First-principles data

r²SCAN+U gives triclinic CuCo2(PO4)2 (space group P-1) a stiffness matrix element C44 of 49.5 GPa, a stiffness matrix element C55 of 41.4 GPa, a stiffness matrix element C66 of 60.1 GPa, a stiffness matrix element C14 of -18.3 GPa, a stiffness matrix element C15 of 27.4 GPa and a stiffness matrix element C16 of -3.2 GPa. r²SCAN+rVV10 gives InAl2As3 (space group Cc) a stiffness matrix element C46 of -11.9 GPa. r2SCAN gives tetragonal TiRh6Al (space group P4/mmm) a stiffness matrix element C11 of 433 GPa, a stiffness matrix element C12 of 108 GPa, a stiffness matrix element C13 of 199 GPa, a stiffness matrix element C33 of 346 GPa, a stiffness matrix element C44 of 167 GPa and a stiffness matrix element C66 of 62.3 GPa. r2SCAN gives orthorhombic Ba2RhAu (space group Amm2) a stiffness matrix element C11 of 42.6 GPa, a stiffness matrix element C12 of 17.9 GPa, a stiffness matrix element C13 of 25.5 GPa, a stiffness matrix element C22 of 53.2 GPa, a stiffness matrix element C23 of 26.4 GPa and a stiffness matrix element C33 of 44.2 GPa. r2SCAN gives tetragonal CaPtAl5 (space group P4/mmm) a stiffness matrix element C11 of 201 GPa, a stiffness matrix element C12 of 24.3 GPa, a stiffness matrix element C13 of 45.6 GPa, a stiffness matrix element C33 of 172 GPa, a stiffness matrix element C44 of 64.9 GPa and a stiffness matrix element C66 of 45.6 GPa. r2SCAN gives rhombohedral SrNiCuZn (space group R3m) a stiffness matrix element C11 of 142 GPa, a stiffness matrix element C12 of 62.2 GPa, a stiffness matrix element C13 of 20.5 GPa, a stiffness matrix element C33 of 98.7 GPa, a stiffness matrix element C44 of 14.0 GPa and a stiffness matrix element C14 of 3.0 GPa. r²SCAN+rVV10 gives monoclinic Ge3AsP2 (space group C2/m) a stiffness matrix element C46 of 15.6 GPa. r²SCAN+rVV10 gives orthorhombic LaTe3 (space group Cmcm) a stiffness matrix element C11 of 99.5 GPa, a stiffness matrix element C12 of 13.4 GPa, a stiffness matrix element C13 of 58.0 GPa, a stiffness matrix element C22 of 52.2 GPa, a stiffness matrix element C23 of 13.8 GPa and a stiffness matrix element C33 of 98.4 GPa. r2SCAN gives triclinic Zr3TiMn8 (space group P1) a stiffness matrix element C24 of -5.9 GPa, a stiffness matrix element C25 of -0.8 GPa, a stiffness matrix element C26 of -0.2 GPa, a stiffness matrix element C34 of 3.8 GPa, a stiffness matrix element C35 of 0.6 GPa and a stiffness matrix element C36 of 2.3 GPa. r²SCAN+rVV10 predicts that monoclinic In2P2S6 (space group Pc) has a stiffness matrix element C44 of 10.3 GPa, a stiffness matrix element C55 of 18.7 GPa, a stiffness matrix element C66 of 10.7 GPa, a stiffness matrix element C15 of -3.9 GPa, a stiffness matrix element C25 of 2.1 GPa and a stiffness matrix element C35 of -0.3 GPa. r2SCAN gives ZrNb2C3 (space group Immm) a stiffness matrix element C11 of 546 GPa, a stiffness matrix element C12 of 120 GPa, a stiffness matrix element C13 of 188 GPa, a stiffness matrix element C22 of 607 GPa, a stiffness matrix element C23 of 123 GPa and a stiffness matrix element C33 of 544 GPa. r²SCAN+U gives monoclinic Ca2AlVO5 (space group Cm) a stiffness matrix element C46 of 9.1 GPa. r2SCAN gives Li2Sn5 (space group P4/mbm) a stiffness matrix element C11 of 63.5 GPa, a stiffness matrix element C12 of 56.1 GPa, a stiffness matrix element C13 of 21.9 GPa, a stiffness matrix element C33 of 99.1 GPa, a stiffness matrix element C44 of 26.3 GPa and a stiffness matrix element C66 of 17.0 GPa. r2SCAN gives orthorhombic Mg5In6Al (space group Immm) a stiffness matrix element C11 of 73.8 GPa, a stiffness matrix element C12 of 33.3 GPa, a stiffness matrix element C13 of 36.3 GPa, a stiffness matrix element C22 of 77.3 GPa, a stiffness matrix element C23 of 32.8 GPa and a stiffness matrix element C33 of 76.1 GPa. r2SCAN predicts that α-Sr3(PO4)2 (space group R-3m) has a stiffness matrix element C11 of 159 GPa, a stiffness matrix element C12 of 65.9 GPa, a stiffness matrix element C13 of 55.0 GPa, a stiffness matrix element C33 of 201 GPa, a stiffness matrix element C44 of 47.2 GPa and a stiffness matrix element C14 of -10.7 GPa. r2SCAN gives orthorhombic KLiCrO4 (space group Pna21) a stiffness matrix element C44 of 22.9 GPa, a stiffness matrix element C55 of 18.2 GPa and a stiffness matrix element C66 of 14.2 GPa. r2SCAN predicts that monoclinic KAlP2O7 (space group P21/c) has a stiffness matrix element C11 of 112 GPa, a stiffness matrix element C12 of 37.8 GPa, a stiffness matrix element C13 of 28.3 GPa, a stiffness matrix element C22 of 154 GPa, a stiffness matrix element C23 of 36.6 GPa and a stiffness matrix element C33 of 166 GPa. r²SCAN+rVV10 gives monoclinic La4IrAsSe2 (space group P2/m) a stiffness matrix element C44 of 23.8 GPa, a stiffness matrix element C55 of 47.7 GPa, a stiffness matrix element C66 of 19.8 GPa, a stiffness matrix element C15 of -19.0 GPa, a stiffness matrix element C25 of 12.7 GPa and a stiffness matrix element C35 of -5.0 GPa. r²SCAN+rVV10 gives monoclinic NiPSe4 (space group C2/m) a stiffness matrix element C44 of 47.6 GPa, a stiffness matrix element C55 of 28.2 GPa, a stiffness matrix element C66 of 10.1 GPa, a stiffness matrix element C15 of -12.7 GPa, a stiffness matrix element C25 of -9.2 GPa and a stiffness matrix element C35 of -37.8 GPa. r2SCAN gives tetragonal MgNi4Ge6 (space group I-42m) a stiffness matrix element C11 of 136 GPa, a stiffness matrix element C12 of 135 GPa, a stiffness matrix element C13 of 72.7 GPa, a stiffness matrix element C33 of 209 GPa, a stiffness matrix element C44 of 34.8 GPa and a stiffness matrix element C66 of 14.1 GPa. r²SCAN+U gives rhombohedral Fe3W(PO4)6 (space group R3) a stiffness matrix element C11 of 92.2 GPa, a stiffness matrix element C12 of 7.3 GPa, a stiffness matrix element C13 of 30.3 GPa, a stiffness matrix element C33 of 68.6 GPa, a stiffness matrix element C44 of 45.7 GPa and a stiffness matrix element C14 of -5.6 GPa. r²SCAN+rVV10 gives monoclinic Y4SbAs2Te (space group P2/m) a stiffness matrix element C11 of 138 GPa, a stiffness matrix element C12 of 36.5 GPa, a stiffness matrix element C13 of 51.6 GPa, a stiffness matrix element C22 of 138 GPa, a stiffness matrix element C23 of 52.2 GPa and a stiffness matrix element C33 of 124 GPa. r2SCAN predicts that orthorhombic ScZr2Zn2 (space group Cmcm) has a stiffness matrix element C11 of 130 GPa, a stiffness matrix element C12 of 80.9 GPa, a stiffness matrix element C13 of 71.3 GPa, a stiffness matrix element C22 of 172 GPa, a stiffness matrix element C23 of 39.6 GPa and a stiffness matrix element C33 of 167 GPa. r2SCAN predicts that Zr4Ta3 (space group P6/mmm) has a stiffness matrix element C11 of 164 GPa, a stiffness matrix element C12 of 129 GPa, a stiffness matrix element C13 of 99.4 GPa, a stiffness matrix element C33 of 181 GPa and a stiffness matrix element C44 of 31.7 GPa.